Calculations on ZrCuHg2 (space group F-43m) (+3% biaxial strain in the (001) plane) with r2SCAN yield an average DOS within approximately ±0.2 eV of the Fermi level of 0.400 states/eV per atom, a mean Fermi velocity ⟨v<sub>F</sub>⟩ of 5.670 10⁵ m/s, a strain energy of 5.326 meV per atom and a mean in-plane stress (negative in compression) of 1.982 GPa.
With MS2, we obtain for ordered AuGa<sub>0.5</sub>Al<sub>1.5</sub> (space group No. 47) (pressurized to 9 GPa) an average DOS within approximately ±0.2 eV of the Fermi level of 0.366 states/eV per atom.
Calculations on Ir<sub>2</sub>RhNiAl<sub>4</sub> (space group No. 99) ((001) in-plane biaxial strain of +2.25%, no out-of-plane cell relaxation) with r2SCAN+rVV10 yield an average DOS within approximately ±0.2 eV of the Fermi level of 0.382 states/eV per atom.
With PBEsol, we obtain for ordered Ti<sub>0.5</sub>Hf<sub>0.5</sub>Fe<sub>2</sub> (space group No. 216) (remark: doubtful) an average DOS within approximately ±0.2 eV of the Fermi level of 1.024 states/eV per atom, a spin polarization ratio near the Fermi energy of -9.52 % and a highest spin moment of any atom of 1.662 Bohr magnetons.
Calculations on HFeS2 (space group Cmcm) (at 12 GPa) with SCAN (remark: doubtful) yield an average DOS within approximately ±0.2 eV of the Fermi level of 0.574 states/eV per atom.
Calculations on ZrTiTa2Si2 (space group Amm2) (at 9 GPa) with PBE yield an average DOS within approximately ±0.2 eV of the Fermi level of 0.812 states/eV per atom.
Calculations on ordered InAs<sub>0.2</sub>Sb<sub>0.8</sub> (space group No. 160) with PBE (remark: doubtful) yield an average DOS within approximately ±0.2 eV of the Fermi level of 0.038 states/eV per atom.
With LDA, we obtain for yttrium orthoferrite (space group No. 167) (lattice fixed to that of YCoO<sub>3</sub>) an average DOS within approximately ±0.2 eV of the Fermi level of 0.612 states/eV per atom, a spin polarization ratio near the Fermi energy of -91.76 % and a highest spin moment of any atom of 0.870 Bohr magnetons.
Calculations on L12 Pd3Au (space group Pm-3m) with PBEsol yield an average DOS within approximately ±0.2 eV of the Fermi level of 1.255 states/eV per atom and a mean Fermi velocity ⟨v<sub>F</sub>⟩ of 2.962 10⁵ m/s.
With PBE, we obtain for ordered NiGe<sub>0.5</sub>Si<sub>0.5</sub> (space group No. 31) an average DOS within approximately ±0.2 eV of the Fermi level of 0.311 states/eV per atom.
Calculations on In<sub>2</sub>AsF (space group No. 129) with PBEsol yield an average DOS within approximately ±0.2 eV of the Fermi level of 0.307 states/eV per atom.
With PBEsol, we obtain for Re<sub>3</sub>Mn<sub>3</sub>In<sub>2</sub>C<sub>2</sub> (space group No. 99) ((110) in-plane biaxial strain of +1%, no out-of-plane cell relaxation) (remark: not the ground state) an average DOS within approximately ±0.2 eV of the Fermi level of 0.920 states/eV per atom, a spin polarization ratio near the Fermi energy of -6.53 %, a highest spin moment of any atom of 2.208 Bohr magnetons and a mean in-plane stress (negative in compression) of 3.523 GPa.